{"compound": "gaseous Pd(CO)3⁺", "system": "doublet, cation of: tricarbonylpalladium", "method": "ωB97X-D3(BJ)", "Pd Hirshfeld charge [e]": 0.60, "min. signed Hirshfeld charge on one CO ligand [e]": 0.13, "maximum Hirshfeld ligand charge q_max(CO) [e]": 0.14, "spin population (Hirshfeld) of the palladium atom": 0.77, "lowest integrated Hirshfeld spin density on a single carbonyl ligand": 0.07, "maximum net Hirshfeld spin population (α − β) on one metal-bound CO": 0.08}
{"compound": "gaseous Pd(PF3)", "system": "name: (trifluorophosphine)palladium", "method": "ωB97X-D3(BJ)", "Pd Hirshfeld charge [e]": 0.17, "PF3 Hirshfeld charge [e]": -0.17}
{"compound": "gaseous PdCp(allyl)⁺", "system": "doublet, cation of: (allyl)(cyclopentadienyl)palladium", "method": "ωB97X-D3(BJ)", "Pd Hirshfeld charge [e]": 0.71, "Hirshfeld (stockholder) charge of coordinated cyclopentadienyl [e]": 0.16, "allyl ligand charge (Hirshfeld) [e]": 0.13, "spin population (Hirshfeld) of the palladium atom": 0.34, "Hirshfeld ρ_spin(Cp)": 0.61, "Hirshfeld spin population on the allyl ligand": 0.04}
{"compound": "gaseous PdI⁻", "system": "singlet, anion of: palladium monoiodide", "method": "ωB97X-D3(BJ)", "Pd Hirshfeld charge [e]": -0.21, "I Hirshfeld charge [e]": -0.79}
{"compound": "gaseous Pd(allyl)(NH2)⁺", "system": "doublet, cation of: (allyl)(amido)palladium", "method": "ωB97X-D3(BJ)", "Pd Hirshfeld charge [e]": 0.65, "allyl ligand charge (Hirshfeld) [e]": 0.19, "amido ligand charge (Hirshfeld) [e]": 0.16, "spin population (Hirshfeld) of the palladium atom": 0.17, "Hirshfeld spin population on the allyl ligand": -0.02, "Hirshfeld spin density on the amido ligand": 0.84}